According to transition-state theory on optB88-vdW//r2SCAN+rVV10, the reaction O-H* + Ru(tmm)(CO)3 → O-Ru(CO)3(tmm·H)* (Ru(tmm)(CO)3 = tricarbonyl(trimethylenemethane)ruthenium) at a full inhibitor layer of (dimethylamino)trimethylsilane (bound by SiMe3(NMe2) + H* → SiC3H9* + C2H7N; 2.8 per nm²), less one molecule per cell, on wurtzite CoO(0001) with 5.7 bridging OH per nm² (a model of cobalt's native oxide) (1.40 nm² cell, gas at 10 Pa) (remark: not checked against measurements; the product can fall back, so it assumes a further step that takes 1 s; this method nearly closes the oxide's gap; with estimated vibrations) has a log10 of the site-normalized net reaction rate in s⁻¹ at 150 °C, with competing channels neglected of -8.4, a log10 of the site-normalized net reaction rate in s⁻¹ at 250 °C, with competing channels neglected of -8.5 and a log10 of the site-normalized net reaction rate in s⁻¹ at 350 °C, with competing channels neglected of -9.4. At the r2SCAN+rVV10 level, the reaction [C2H3O2]* + Ru(chd)(CO)3 → [C2H3O2]Ru(chd)(CO)2* + CO (Ru(chd)(CO)3 = tricarbonyl(1,3-cyclohexadiene)ruthenium) at a full inhibitor layer of acetic acid (bound by AcOH → C2H3O2* + ½ H2; 6.7 per nm²), less one molecule per cell, on clean (111) surface of copper (1.48 nm² supercell) (remark: an unconfirmed saddle) shows a Bader atomic charge of the O atom taking part in the reaction, at the transition state of -1.24 e, a Bader atomic charge of the Ru atom taking part in the reaction, at the transition state of 0.86 e and a Bader atomic charge of the C atom taking part in the reaction, at the transition state of 1.11 e. According to transition-state theory on r2SCAN+rVV10 (no better than guessing on published processes), the initial uptake of MoO2Cl2 with no inhibitor on Cu(100), with half a layer of Cl in fourfold hollows (c(2×2)) versus amorphous HfO2 with 6.7 OH per nm² (precursor gas at 10 Pa) (remark: this method missed its lab check on sticking probabilities; first steps on ideal surfaces, not a film's selectivity; one patch of a glass that a learned potential made; the limits are for a further step that takes 1 s or no time; this approach missed its lab check on selectivity; uptake on Cl-covered Cu is rough) has a lower limit of log10 of the uptake rate on chlorine-covered copper over that on HfO$_2$ at 250 °C of -21.0, a lower limit of log10 of the uptake rate on chlorine-covered copper over that on HfO$_2$ at 400 °C of -19.9, a lower limit of log10 of the uptake rate on chlorine-covered copper over that on HfO$_2$ at 550 °C of -19.2, an upper bound on log10 of the Cl/Cu-to-HfO$_2$ uptake rate ratio (250 °C) of -9.5, an upper bound on log10 of the Cl/Cu-to-HfO$_2$ uptake rate ratio (400 °C) of -8.4 and an upper bound on log10 of the Cl/Cu-to-HfO$_2$ uptake rate ratio (550 °C) of -7.7. According to optB88-vdW//r2SCAN+rVV10, H2 adsorbed on hydroxylated m-ZrO$_2$($\bar{1}$11) at a bridging OH density of 4.5 per nm², functionalised by O-H* + MoO$_2$Br$_2$ → O-MoO$_2$Br* + HBr (1.33 nm² supercell) (remark: not checked against measurements) has a non-dissociative adsorption energy (negative if bound) of -0.18 eV. At the transition-state theory on ωB97M-V//r2SCAN+rVV10 level, the reaction CoCp(CO)2 → Co(C5H5)(CO)* + CO (CoCp(CO)2 = dicarbonyl(cyclopentadienyl)cobalt) at a full inhibitor layer of acetic acid (bound by AcOH + OH* → C2H3O2* + H2O; 3.4 per nm²) on amorphous SiO2 with 4.1 OH per nm² (1.45 nm² cell, gas at 10 Pa) (remark: not checked against measurements; from a constrained structure, not a true saddle; one patch of a glass that a learned potential made; the slab has a lower form; with estimated vibrations) shows a log10 of the site-normalized net reaction rate in s⁻¹ at 150 °C, with competing channels neglected of -15.1, a log10 of the site-normalized net reaction rate in s⁻¹ at 250 °C, with competing channels neglected of -12.2 and a log10 of the site-normalized net reaction rate in s⁻¹ at 350 °C, with competing channels neglected of -10.3. According to rev-vdW-DF2//r2SCAN+rVV10, the reaction C6H11O* + H2O → C6H12O + OH* at a full inhibitor layer of 3-hexyne (bound by hexyne + H* → C6H11*; 2.7 per nm²) on a-MoO$_3$ with 4.1 OH/nm² (Mo native oxide model) (1.46 nm² supercell) (remark: r2SCAN+rVV10 missed its lab check on layers' densities and losses; a higher saddle may lie on the way; one patch of a glass that a learned potential made; the reference surface relaxed to a lower form) has a ΔE‡ relative to the separated reactants of 0.86 eV. At the optB88-vdW//r2SCAN+rVV10 level, the reaction Ru(acac)3 → C15H20O6Ru* + H* (by C-H scission; Ru(acac)3 = tris(acetylacetonato)ruthenium) at a full inhibitor layer of bis(dimethylamino)dimethylsilane (bound by SiMe2(NMe2)2 → SiC6H17N2* + ½ H2; 1.9 per nm²) on clean (0001) surface of ruthenium (1.57 nm² supercell) (remark: not checked against measurements) shows a ΔE‡ relative to the separated reactants of -0.46 eV, a ΔE‡ (from the adsorbed state) of 0.97 eV, a change in transition-state energy due to the inhibitor (inhibited − uninhibited, most favorable site on each) of 2.26 eV and an adsorbed-product state energy with respect to the isolated reactants of -1.14 eV. According to HSE06-D3(BJ)//r2SCAN+rVV10, the reaction O-H* + MoCl5 → O-MoCl4* + HCl at a full inhibitor layer of benzoic acid (bound by PhCOOH + OH* → C7H5O2* + H2O; 4.5 per nm²) on amorphous Al$_2$O$_3$ surface with an OH density of 7.2 nm⁻² (1.11 nm² supercell) (remark: not checked against measurements; from a constrained structure, not a true saddle; one patch of a glass that a learned potential made; the slab has a lower form) has a ΔE‡ relative to the separated reactants of 4.15 eV and a change in transition-state energy due to the inhibitor (inhibited − uninhibited, most favorable site on each) of 5.60 eV. At the transition-state theory on optB88-vdW//r2SCAN+rVV10 level, the reaction N-[C6H12BO2]* + Hf(NMe2)4 → N-Hf(NMe2)3* + [C6H12BO2]NMe2 (Hf(NMe2)4 = tetrakis(dimethylamido)hafnium) at a full inhibitor layer of pinacolborane (bound by HBpin + H* → BC6H12O2* + H2; 1.7 per nm²), less one molecule per cell, on amorphous Si3N4 with 4.3 NH2 and 4.3 NH per nm² (1.16 nm² cell, gas at 10 Pa) (remark: not checked against measurements; crowded by its periodic images; its edge-sharing tetrahedra may be unusually reactive; one patch of a glass that a learned potential made; the slab has a lower form; with estimated vibrations) shows a log k (base 10, k in s⁻¹) for the surface reaction from the adsorbed state at 250 °C of -10.2. At the rev-vdW-DF2//r2SCAN+rVV10 level, H2 adsorbed on Si(100)-(2×1), with one H on each dimer atom, carrying the product of Ru(chd)(CO)3 → Ru(chd)(CO)2* + CO (1.18 nm² cell) (remark: not checked against measurements) shows a non-dissociative adsorption energy (negative if bound) of -0.06 eV. According to r2SCAN+rVV10, the reaction Ru(EtCp)2 → C14H17Ru* + H* (by C-H scission, with the H going to the surface's N; Ru(EtCp)2 = bis(ethylcyclopentadienyl)ruthenium) on bare W$_2$N(001) isostructural with tetragonal β-Mo$_2$N (1.46 nm² supercell) (remark: not checked against measurements; the slab has a lower form) has an adsorbed-product state energy with respect to the isolated reactants of -3.34 eV. According to transition-state theory on rev-vdW-DF2//r2SCAN+rVV10, the reaction [C4H9S]* + Hf(NMe2)4 → NMe2* + [C4H9S]Hf(NMe2)3 (Hf(NMe2)4 = tetrakis(dimethylamido)hafnium) at a full inhibitor layer of butanethiol (bound by BuSH + OH* → C4H9S* + H2O; 5.8 per nm²) on hydroxylated (0001) face of hexagonal La$_2$O$_3$ at an areal OH density of 10.0 nm⁻² (1.20 nm² supercell, gas pressure 10 Pa) (remark: not checked against measurements; from a constrained structure, not a true saddle; the slab has a lower form; the surface has many forms, and lower ones may exist; with estimated vibrations) has an Arrhenius activation energy referenced to the adsorbed state at 250 °C of 9.91 eV, a log k (base 10, k in s⁻¹) for the surface reaction from the adsorbed state at 250 °C of -88.3 and a log10 of the reactive sticking coefficient at 250 °C of -103.2. According to optB88-vdW//r2SCAN+rVV10, H2 adsorbed on a full inhibitor layer of 3-hexyne (bound by hexyne → C6H9* + ½ H2; 3.0 per nm²) on clean (111) surface of platinum (1.67 nm² supercell) (remark: r2SCAN+rVV10 missed its lab check on layers' densities and losses) has a non-dissociative adsorption energy (negative if bound) of -0.10 eV. According to r2SCAN+rVV10, the reaction O-[C3H9Si]* + HfCl4 → O-HfCl3* + [C3H9Si]Cl at a full inhibitor layer of (dimethylamino)trimethylsilane (bound by SiMe3(NMe2) + H* → SiC3H9* + C2H7N; 2.8 per nm²) on hydroxylated wurtzite ZnO(0001), with 5.6 bridging OH per nm² (1.44 nm² cell) (remark: not checked against measurements; the polar slab has an unscreened field) has an E(separated products) − E(separated reactants) of -1.55 eV. At the r2SCAN+rVV10 level, MoOCl4 adsorbed on TiN(111), with a full layer of F in the places of the next N (0.93 nm² cell) (remark: includes a rearrangement of the surface) shows a shortest adsorbate–surface O–Ti distance (O of the adsorbate, Ti of the surface) of 1.86 angstrom, a shortest adsorbate–surface Cl–Ti distance (Cl of the adsorbate, Ti of the surface) of 2.25 angstrom, a maximum Mo-O bond strain in the molecule on adsorption of 18 % and a net charge of the adsorbed molecule by Bader charge analysis of -1.40 e. At the transition-state theory on r2SCAN+rVV10 level, the reaction [C4H9S]* + Hf(NMe2)4 → NMe2* + [C4H9S]Hf(NMe2)3 (Hf(NMe2)4 = tetrakis(dimethylamido)hafnium) at a full inhibitor layer of butanethiol (bound by BuSH + OH* → C4H9S* + H2O; 3.8 per nm²), less one molecule per cell, on disordered RuO2 layer on Ru(0001), with 3.8 OH per nm² (a model of ruthenium's native oxide) (1.57 nm² cell, gas at 10 Pa) (remark: not checked against measurements; from a constrained structure, not a true saddle; its electronic state is in doubt; one patch of a glass that a learned potential made; the reference layer relaxed to a lower form; the true top may be higher; with estimated vibrations) shows a log10 of the reactive sticking coefficient at 250 °C of -9.7.